Simulation summary

Calculations on β-tellurium(IV) oxide [Pbca, no. 61] (at 6 GPa) with r2SCAN+D3(BJ) yield a conduction-band effective mass of 0.50 mₑ.

Calculations on ilmenite-type calcium metastannate with r2SCAN yield a conduction-band effective mass of 0.38 mₑ.

Calculations on Mg2ScNbO6 [Fm-3m] with PBEsol yield a conduction-band effective mass of 0.27 mₑ.

With rVV10, we obtain for C₄H₈N₂O₂Se [P1̄, no. 2] (-1% biaxial strain in the (010) plane) (remark: doubtful) a conduction-band effective mass of 3.70 mₑ.

Calculations on Ga₂SeTe₂ [Imm2, no. 44] with TASK (remark: doubtful) yield a conduction-band effective mass of 0.33 mₑ.

With PBEsol, we obtain for corundum-type diindium trioxide [R3̄c, no. 167] a conduction-band effective mass of 0.15 mₑ. In experiments on In2O3 (Ia-3), the electron mass is 0.3 m_e (crystalline).

Calculations on tetragonal CsAuBr3 perovskite [I4/mmm] (-2.4% biaxial strain in the (001) plane) with revTPSS yield a conduction-band effective mass of 0.12 mₑ.

Calculations on As₂BaHfO₈ [C2/m, no. 12] with r2SCAN (remark: doubtful: two programs disagree under PBEsol) yield a conduction-band effective mass of 0.50 mₑ.

With vdW-DF3-opt2, we obtain for half-Heusler HfPbPt (remark: doubtful) a conduction-band effective mass of 0.15 mₑ.

With r2SCAN, we obtain for Ga₃In₂P₄Sb [Cm, no. 8] (+2.4% uniaxial strain along [010], other dimensions held) a conduction-band effective mass of 0.08 mₑ.

Calculations on aluminium monotelluride [C2/m, no. 12] (on the lattice of GaTe) with r2SCAN+D3(BJ) (remark: doubtful) yield a conduction-band effective mass of 0.46 mₑ.

With r2SCAN, we obtain for CsMgZn3As3 [Pmm2] a conduction-band effective mass of 0.22 mₑ.

With HSE06, we obtain for AsHSr [R3m, no. 160] (+0.75% biaxial strain in the (0001) plane) a conduction-band effective mass of 0.37 mₑ.

Calculations on C₈H₂₀AuF₆N₄P [C2/m, no. 12] (at 3 GPa) with HSE06+D3 (remark: doubtful) yield a conduction-band effective mass of 1.54 mₑ.

With r2SCAN, we obtain for Pb5SSeTe3 [R3m] a conduction-band effective mass of 0.39 mₑ.

Calculations on SO2 [Aea2] (+1% uniaxial strain along [010]) with r2SCAN+D3(BJ) yield a conduction-band effective mass of 2.44 mₑ.

Calculations on NaBiS2 [Cmmm] with PBEsol+D3(BJ) yield a conduction-band effective mass of 0.13 mₑ.

With r2SCAN+D3(BJ), we obtain for C₂H₆O₆ [P2₁/c, no. 14] (at 6 GPa) (remark: doubtful) a conduction-band effective mass of 4.06 mₑ.

With SCAN+rVV10, we obtain for BiCa₄ClSe₂ [I4/mmm, no. 139] (remark: doubtful) a conduction-band effective mass of 0.41 mₑ.

Calculations on AgCl₆FrKLu [F4̄3m, no. 216] with r2SCAN yield a conduction-band effective mass of 0.36 mₑ.

With rVV10, we obtain for C₄H₅N₃O₅ [P1̄, no. 2] (remark: doubtful) a conduction-band effective mass of 5.37 mₑ.

With PBEsol, we obtain for ClNaO₂ [Cmcm, no. 63] (remark: doubtful) a conduction-band effective mass of 1.18 mₑ.

Calculations on AsB₂P [I4̄2d, no. 122] (+1.6% uniaxial strain along [001], other dimensions held) with r2SCAN yield a conduction-band effective mass of 0.29 mₑ.

Calculations on rhombohedral bismuth iron oxide [R3c, no. 161] (+2% biaxial strain in the (11-20) plane, other dimensions held) with HSE06 yield a conduction-band effective mass of 2.30 mₑ.

Calculations on F₃KPb [Pm3̄m, no. 221] with LDA yield a conduction-band effective mass of 0.80 mₑ.

Calculations on Ba3SiN3 [R-3] with TASK yield a conduction-band effective mass of 0.46 mₑ.

Calculations on xenon [Fm3̄m, no. 225] (at 4 GPa) with rVV10 yield a conduction-band effective mass of 0.44 mₑ.

Calculations on SiGeC2 [P3m1] (at 4 GPa) with mBJ (remark: doubtful: the result may have an error that comes from the set-up or the analysis) yield a conduction-band effective mass of 0.46 mₑ.

Calculations on Ga₃In₅Se₈ [P3m1, no. 156] with LDA (remark: doubtful: the gap is so narrow that the bands may be inverted) yield a conduction-band effective mass of 0.07 mₑ.

With AK13, we obtain for Mg2Sb2O7 [C2/m] a conduction-band effective mass of 0.50 mₑ.

Calculations on C₁₀H₄Cl₂N₄S₄ [P2₁/c, no. 14] with LDA yield a conduction-band effective mass of 1.44 mₑ.

Calculations on C₁₄H₂₄Ge₂ [C2/m, no. 12] with HSE06+D3 (remark: doubtful) yield a conduction-band effective mass of 2.35 mₑ.